DFT results

bixbyite In$_{2}$O$_{3}$ (Ia$\bar{3}$, cubic), complex formed by C substituting for O and an O vacancy, charge +1, spin 1/2, about C1 symmetry, nucleus: In with 4 O at 2.06 to 2.30 Å and 1 C at 2.12 Å, 2.12 Å from the atom with the most spin / PBEsol on HSE06 geometries (remark: this charge is never the stable one; the isotropic part lacks core polarization) / isotropic part of the ¹¹⁵In hyperfine interaction: -260 MHz / axial hyperfine parameter b for indium-115 (with A∥ = a + 2b): 3.47 MHz